Calculated properties

According to mBEEF, Na1 Se1 Te1 Y1 in R3m has an enthalpy of formation of -1.71 eV atom⁻¹.

According to rSCAN, pyrite-type platinum dinitride (remark: doubtful: it includes the strain energy of another functional's geometry) has an enthalpy of formation of 0.32 eV atom⁻¹.